Formula & Symmetry & System & Method & ¹¹B isotropic HFCC [MHz] & Axial part b of the boron-11 hyperfine tensor (where A∥ = a + 2b) [MHz] & C_Q(¹¹B) [MHz] & N↑ − N↓ in the atom's Voronoi cell [electrons] \\
\hline
BN & F-43m & interstitial N, charge +1, spin 1, about D2d symmetry, nucleus: B with 4 N at 1.53 to 1.58 Å, 2.51 Å from the atom with the most spin, mean of 4 alike & PBEsol on HSE06 geometries & 1.15 & 0.83 & -0.41 & 0.000 \\